First-principles data

Crystal, Case, Theory, Remark, "lg(r_net / s⁻¹) per site, competing pathways excluded, T = 250 °C", "lg(r_net / s⁻¹) per site, competing pathways excluded, T = 400 °C", "lg(r_net / s⁻¹) per site, competing pathways excluded, T = 550 °C"
"SiO2 (amorphous, dried, strained exposed Si, 1.4 free OH/nm²)", "reaction MoO2Cl2 → MoO2Cl2* (in which the surface's O-Si bond parts) at a full inhibitor layer of (dimethylamino)trimethylsilane (bound by SiMe3(NMe2) → SiC3H9* + C2H6N*; 0.7 per nm²), surface cell area 1.45 nm², p = 10 Pa", transition-state theory on optB88-vdW//r2SCAN+rVV10, "not checked against measurements; an unconfirmed saddle; one patch of a glass that a learned potential made; the product can fall back, so it assumes a further step that takes 1 s; the slab has a lower form; with estimated vibrations", -0.7, -2.4, -4.4